Computed values

HSE06 on r2SCAN+rVV10 geometries run on Pca2₁ Hf₀.₅Zr₀.₅O₂ with 12.5% Ga on cation sites, compensated by vacancies on 3.12% of O sites, (111) epitaxial film, biaxial strain of +2%, alloy modelled by one Hf₁₄Zr₁₄Ga₄O₆₂ SQS, spatially uniform switching by oxygen transit through the metal planes, via Pbcm (remark: not checked against measurements; the polar phase is strongly distorted; includes an atom's hop to another site) finished: switching barrier = 161.8 meV per formula unit
RPBE//r2SCAN+rVV10 run on bare β-Si3N4(0001), reaction AlMe2* → AlMe* + Me* (further dissociation; following AlMe3 → AlMe2* + Me*; the grafted Al is bonded to three N and one Si of the surface), 1.50 nm² cell (remark: not checked against measurements; a ligand had already left the adsorbed group, unlike in the equation; the starting fragment isn't quite the equation's) finished: reaction energy = 0.39 eV, reaction energy (to the product, at the best site found) = -0.88 eV
r2SCAN meta-GGA run on IGZO [No. 10], Fᵢ–Li_Zn, cation-ordered cell, M = 1 μB at charge -1, M = 0 μB at charge -2 (remark: the pair isn't bound at some charges; from an extrapolated curve; such values missed their lab check) finished: relaxation energy (charge -1, from the geometry of charge -2) = 0.57 eV, Huang Rhys factor (charge -1, from the geometry of charge -2) = 21
optB88-vdW//rev-vdW-DF2 run on surface reaction HCOOH* → CHOH* + O* over Ru(0001) at a chd coverage of 1.9 per nm², 1.59 nm² cell, chd: 1,3-cyclohexadiene (remark: the same calculation in rev-vdW-DF2 missed its lab check on clean surfaces' barriers; an adsorbed state may be short-lived) finished: reverse activation barrier from the separately adsorbed products = 1.31 eV
rev-vdW-DF2 run on *SiF₃ → *SiF₂ + *F over Pt(111) (remark: this method missed its lab check) finished: activation barrier from the adsorbed reactant = 1.73 eV
r2SCAN+rVV10//rev-vdW-DF2 run on hydrogen transfer from CH₃NCH₂* to the Sc/Si-terminated ScSi(010) surface (c < a < b axis convention) to give CH₃NCH* and H* (remark: not checked against measurements) finished: reaction energy (each species adsorbed separately) = 0.04 eV
r2SCAN+rVV10 on rev-vdW-DF2 geometries run on pristine ZrN(100), ordered monolayer of the amine C12H27N (R-NH2 → RNH2*, R = dodecyl), Γ = 3.82 molecules nm⁻², 2/cell (remark: not checked against measurements) finished: reaction energy per molecule (from the uncoated surface and the gas, negative if favourable) = -2.02 eV, work function of the uncoated surface = 2.29 eV
LAK with a full core hole on r2SCAN geometries run on amorphous In-Ga-Zn-O (In:Ga:Zn = 5:1:6), hydroxyl's O at interstitial H (charge +1) (remark: such values missed their lab check; a learned potential made the glass; some sites aren't minima in HSE06; some sites include a lasting rearrangement of the glass) finished: onset of the O K-edge absorption (where the cross-section reaches 0.25 Mb, with 1 eV broadening, calibrated to ZnO's measured peak, mean over the 8 sites where it's bonded to 1 In and 2 Zn) = 533.41 eV, centroid of the O K-edge absorption (over 528 to 548 eV, with 1 eV broadening, calibrated to ZnO's measured peak, mean over 30 sites) = 539.23 eV, centroid of the O K-edge absorption (over 528 to 548 eV, with 1 eV broadening, calibrated to ZnO's measured peak, lowest of 30 sites) = 538.59 eV, centroid of the O K-edge absorption (over 528 to 548 eV, with 1 eV broadening, calibrated to ZnO's measured peak, highest of 30 sites) = 539.72 eV, scatter (1σ) of the centroid of the O K-edge absorption (over 30 sites) = 0.27 eV, centroid of the O K-edge absorption (over 528 to 548 eV, with 1 eV broadening, calibrated to ZnO's measured peak, mean over the 11 sites where it's bonded to 2 In and 1 Zn) = 539.20 eV
r2SCAN-D4/SMD//B3LYP-D4 run on the aqueous cleavage of the Mo-N bond of MoO2(OH)-NHMoO2OH (a cluster model of the oxidised surface of a nitride of Mo) by H3PO4, 3 further explicit waters, etchant at 1 mol/L, a path on which the metal first binds the new group (remark: this method missed its lab check; no saddle was found, so a constrained structure stands in for it; includes the metal's uptake of water; the metal may hold too few waters; forms with a further bridge, which can be much lower, were left out) finished: Gibbs energy of the third transition state relative to the separated reactants (Mo-N breaks, 25 °C) = -29.6 kJ/mol
r2SCAN-D4//ωB97X-D3(BJ) run on gas-phase proton-transfer ligand exchange between CrO₂Cl₂ and (CH₃)₃CNH₂ forming CrO₂((CH₃)₃CNH)Cl + HCl (remark: the same calculation in ωB97M-V missed its lab check on activation energies) finished: activation enthalpy at 298 K (from separated reactants, singlet path) = 24.8 kJ/mol
r2SCAN on HSE06 geometries run on zircon-type hafnium silicate, Cu_Hf defect, charge +1, spin 2, about C1 symmetry, nucleus: O with 1 Si at 1.64 Å, 1 Cu at 1.93 Å and 1 Hf at 2.16 Å, 1.93 Å from the atom with the most spin (remark: a lower, rearranged state exists; in a test radical the isotropic part was over 25% off the all-electron value) finished: isotropic ¹⁷O hyperfine coupling a = -16.7 MHz, axial ¹⁷O hyperfine coupling b (A∥ = a + 2b) = -12.4 MHz
HSE06 hybrid DFT run on an adatom of Si on free-standing monolayer 1T-SnS2 (remark: depends on the cell's size; the same atoms are lower as another defect; not checked against measurements) finished: formation energy when neutral (from diamond-structure Si) = 1.96 eV
ωB97M-V//ωB97X-D3(BJ) run on pre-reaction complex of the gas-phase ligand exchange PtH(CH₃)(CO)₂ + BH₃ → PtH₂(CO)₂ + BH₂CH₃, calculated as a singlet (remark: not checked against measurements) finished: enthalpy at 298 K relative to the separated reactants = -68.9 kJ/mol
binary-encounter-Bethe (BEB) theory on G0W0 levels//ωB97X-D3(BJ) run on gaseous HfF(NH2), name: amidofluorohafnium (remark: not checked against measurements; the spin-orbit correction may lower a closed shell slightly too much) finished: total electron-impact ionization cross section at 50 eV = 9.13 Å², total electron-impact ionization cross section at 70 eV = 9.43 Å², total electron-impact ionization cross section at 100 eV = 9.11 Å², total electron-impact ionization cross section at 200 eV = 7.28 Å², total electron-impact ionization cross section at 500 eV = 4.36 Å², total electron-impact ionization cross section at 1000 eV = 2.67 Å²
rev-vdW-DF2 run on amorphous SiO₂ slab bearing 4.1 OH per square nanometer of surface, band of the O-H stretch of hydrogen-bonded OH bonded to Si (the lower in wavenumber of 2 such; one mode per cell) at the reacting site before the step O-H* + O-Hf(OH)3* → (O)2Hf(OH)2* + H2O (earlier: HfCl4 binds at O-H and loses Cl as HCl, then H2O replaces the grafted group's Cl with OH, releasing HCl (three times)), 1.5 nm² surface cell (remark: one small patch, and a learned potential made the glass) finished: mean length of the stretching bonds = 1.008 Å
r2SCAN ΔSCF run on amorphous In-Ga-Zn-O (In:Ga:Zn = 1:3:2), O atom (neighbours Ga at 1.78 Å (which has 3 O), Zn at 2.01 Å (5 O), In at 2.12 Å (5 O); 2.69 Å from the defect) at an O vacancy holding one H (charge +1; as H on metal; the missing O was bonded to 2 Ga and 1 Zn; nearest metals Ga at 1.8 Å, Ga at 1.9 Å, Zn at 2.2 Å, Ga at 2.9 Å and Zn at 3.4 Å) (remark: not checked against measurements; a learned potential made the glass; without the cell's charged background, about 0.2 eV higher per unit of positive charge) finished: core-level O 1s binding-energy shift (relative to its element's mean in the defect-free film) = 0.01 eV